Simulation summary

Compound	Symmetry	Case	Functional	Average lattice thermal conductivity at 300 K from the Boltzmann transport equation with a machine-learned potential [W/(m K)]	MLIP-BTE lattice thermal conductivity κ_L in the best-conducting direction at 300 K [W/(m K)]	Smallest principal value of the MLIP-based BTE lattice thermal conductivity tensor at 300 K [W/(m K)]	max/min LTC anisotropy at 300 K (MLIP-BTE)	Average lattice thermal conductivity without isotope scattering at 300 K from the Boltzmann transport equation with a machine-learned interatomic potential [W/(m K)]	Average fractional linewidth Γ/ω at T = 300 K from the phonon BTE with an ML potential [%]
delafossite CuScO2	R-3m	temperature: 300	Boltzmann equation in PET-MAD, on a structure that the potential relaxed and DFT didn't	24.45	35.75	18.8	1.90	24.97	1.4
AcCl3	#176	temperature: 300	Boltzmann equation in PET-MAD, on a structure that the potential relaxed and DFT didn't	1.66	2.81	1.09	2.57	1.67	3.3